At the DFT (LDA) level, zinc incorporated on the nickel sublattice (site 7 of 7) in IrNi7GeSi7 (space group Pm) (1 in 14) shows a density of states N(E) averaged over approximately E_F ± 0.4 eV of 0.309 states/eV per atom. According to DFT-PBEsol, a neutral arsenic vacancy defect in InGa2N2As (space group Imm2) (30-atom cell, from the pure elements) has an energy of formation of -1.41 eV. According to r2SCAN+SOC, the (11-20) surface of Pb3CdS2Se2 (space group R-3m) (10.4 Å film) has an IP of 4.93 eV. According to DFT-r2SCAN, Sc substituting for Ca in rock-salt CaO (space group Fm-3m) (1 in 16) (remark: doubtful) has a substitution energy of 0.68 eV. According to DFT-HSE06, the (001) surface of KInS (space group Cmcm) (9.0 Å film) has an electron affinity of 2.44 eV. At the DFT-r2SCAN level, the (10-10) facet of CaPtAl (space group P-62m) (5.9 Å film) shows a computed E_gap of 0.00 eV. At the SCAN level, a neutral molybdenum vacancy defect in TaMoS4 (space group P-6m2) (24-atom cell, from the pure elements) (remark: doubtful: it includes the strain energy of another functional's geometry) shows an energy of formation of 6.88 eV. According to r2SCAN+D3(BJ), Ru substituting for Si in akimotoite (MgSiO3) (space group R-3) (1 in 14) has a substitution energy of 6.50 eV.